Simulation summary

According to r2SCAN, hexagonal PuNiAs (P6₃/mmc, No. 194) has a nearest neighbours (Ni–As) of 2.36 Å and a nearest neighbours (Pu–Ni) of 3.06 Å.